Computed values

PW91 run on S6 Ta1 Ti1 Zr1, 2D slab finished: vacuum work function = 5.45 eV